magnesium orthostannate (space group Pbam) | r2SCAN meta-GGA | hole mass along the b-axis: 1.1 m_0 | hole eff. mass (a direction): 2.3 m_0 | effective hole mass along the crystallographic c axis: 4.0 m_0
Sc₂BiTe (space group R3m) | r²SCAN+rVV10 | volume magnetization μ0M: 0.070 T | spin polarization ratio at the Fermi level: 7 %
La2MnGaO6 (space group P21/c) | r²SCAN+U | Curie temperature: 12 K | magnetic ordering temperature in the mean-field approximation: 17 K | Weiss temperature: 17 K | energy span of the magnon dispersion: 4.6 meV | magnon stiffness: 8.1 meV Å² | exchange constant A: 0.11 pJ/m
Sc₄NbN₅ (space group Immm) | r2SCAN meta-GGA | small-sphere absorption in water over the 400–700 nm range: 20 μm²/μm³ | small-sphere absorption in water over the 700–1350 nm range: 13 μm²/μm³
Sm₃SbO₇ (space group Cmcm), 121Sb Mössbauer parameters | r2SCAN meta-GGA | isomer shift at Sb nuclei (InSb standard): 7.97 mm/s | Sb Mössbauer quadrupole coupling constant e²qQ: -6.16 mm/s | principal component of the electric field gradient at the antimony site: 14.0 ×10²¹ V/m² | electric field gradient asymmetry η at the antimony nucleus: 0.31
TiRu₃Al₂ (space group P4/mmm) | r2SCAN meta-GGA | 450 nm reflectance: 50 % | 550 nm reflectance: 44 % | 633 nm reflectance: 38 % | 650 nm reflectance: 37 %
Ag₅AlF₈ (space group I-4) | r2SCAN meta-GGA | 4d orbital population per Ag atom (occupied states): 9.9 | centre of gravity of the occupied Ag 4d states with respect to the top of the valence band: -1.62 eV | 3p orbital population per Al atom (occupied states): 0.5 | centre of gravity of the occupied Al 3p states with respect to the top of the valence band: -5.38 eV | 2p orbital population per F atom (occupied states): 5.7 | centre of gravity of the occupied F 2p states with respect to the top of the valence band: -4.40 eV
Sc₈AgGa₂ (space group C2/m) | r2SCAN meta-GGA | average Bader charge of Sc: 1.07 e | average Bader charge of Ag: -2.72 e | average Bader charge of Ga: -2.77 e